According to DFT (r2SCAN), 211 MAX phase AlTi₂C has a mean linear thermal expansion (1000 K) of 8.3 ppm/K and a mean linear thermal expansion (1300 K) of 8.4 ppm/K.
According to DFT (r2SCAN), Mg3BN3 (space group P4/mmm) has a mean linear thermal expansion (100 K) of 4.1 ppm/K, a mean linear thermal expansion (200 K) of 9.2 ppm/K, a mean linear thermal expansion (300 K) of 11.5 ppm/K, a mean linear thermal expansion (400 K) of 12.5 ppm/K, a mean linear thermal expansion (500 K) of 13.1 ppm/K and a mean linear thermal expansion (700 K) of 13.7 ppm/K.
At the r²SCAN+rVV10 level, Y2C electride (space group R-3m) shows a mean linear thermal expansion (1000 K) of 8.0 ppm/K and a mean linear thermal expansion (1300 K) of 8.1 ppm/K.
According to DFT (r2SCAN), cubic boron arsenide (space group F4̄3m, No. 216) has a mean linear thermal expansion (100 K) of 1.0 ppm/K, a mean linear thermal expansion (200 K) of 2.8 ppm/K, a mean linear thermal expansion (300 K) of 4.3 ppm/K, a mean linear thermal expansion (400 K) of 5.2 ppm/K, a mean linear thermal expansion (500 K) of 5.7 ppm/K and a mean linear thermal expansion (700 K) of 6.3 ppm/K. In the lab, it shows a linear thermal expansion coefficient of 3.85 10⁻⁶/K (cubic, X-ray diffraction).
According to r²SCAN+rVV10, MnAl2Te4 (space group I-42m) has a mean linear thermal expansion (100 K) of 4.5 ppm/K, a mean linear thermal expansion (200 K) of 6.8 ppm/K, a mean linear thermal expansion (300 K) of 7.5 ppm/K, a mean linear thermal expansion (400 K) of 7.7 ppm/K, a mean linear thermal expansion (500 K) of 7.9 ppm/K and a mean linear thermal expansion (700 K) of 8.0 ppm/K.
At the r²SCAN+rVV10 level, Sn₂ZnMgAs₄ (space group I4̄, No. 82) shows a mean linear thermal expansion (100 K) of 1.7 ppm/K, a mean linear thermal expansion (200 K) of 4.4 ppm/K, a mean linear thermal expansion (300 K) of 5.2 ppm/K, a mean linear thermal expansion (400 K) of 5.5 ppm/K, a mean linear thermal expansion (500 K) of 5.6 ppm/K and a mean linear thermal expansion (700 K) of 5.8 ppm/K.
At the DFT (r2SCAN) level, OII-hafnium oxide shows a mean linear thermal expansion (1000 K) of 10.2 ppm/K.
According to r²SCAN+U, Mn₃Ca₂O₈ (space group C2/m, No. 12) has a mean linear thermal expansion (1000 K) of 8.9 ppm/K and a mean linear thermal expansion (1300 K) of 9.0 ppm/K.
According to DFT (r2SCAN), Nb2GaC MAX phase (space group P63/mmc) has a mean linear thermal expansion (1000 K) of 8.1 ppm/K and a mean linear thermal expansion (1300 K) of 8.2 ppm/K.
At the DFT (r2SCAN) level, copper germanium sulfide (space group Imm2, No. 44) shows a mean linear thermal expansion (100 K) of 5.6 ppm/K, a mean linear thermal expansion (200 K) of 10.2 ppm/K, a mean linear thermal expansion (300 K) of 11.7 ppm/K, a mean linear thermal expansion (400 K) of 12.4 ppm/K, a mean linear thermal expansion (500 K) of 12.7 ppm/K and a mean linear thermal expansion (700 K) of 13.1 ppm/K. Experimentally, Cu2GeS3 (high-temperature cubic, F-43m) has a linear thermal expansion coefficient of 7.2 10⁻⁶/K (polycrystal).
According to DFT (r2SCAN), zinc tantalate (space group Pbcn, No. 60) has a mean linear thermal expansion (100 K) of 3.1 ppm/K, a mean linear thermal expansion (200 K) of 5.0 ppm/K, a mean linear thermal expansion (300 K) of 6.1 ppm/K, a mean linear thermal expansion (400 K) of 6.7 ppm/K, a mean linear thermal expansion (500 K) of 7.0 ppm/K and a mean linear thermal expansion (700 K) of 7.4 ppm/K.
According to DFT (r2SCAN), W₇Ta (space group Im3̄m, No. 229) has a mean linear thermal expansion (1000 K) of 4.5 ppm/K and a mean linear thermal expansion (1300 K) of 4.5 ppm/K.